First-principles data

BEEF-vdW on rescaled rev-vdW-DF2 geometries gives a single Pt_N substitution 2.1 Å below the (100) surface of TiN (remark: the same calculation in rev-vdW-DF2 missed its lab check on pure metals) a substitution energy of Pt for N, Pt from solid Pt, N returned to gaseous NH₃ minus 3/2 H₂ of 5.75 eV and a ΔE_seg (this site minus the equivalent site at 4.3 Å depth) of -0.34 eV.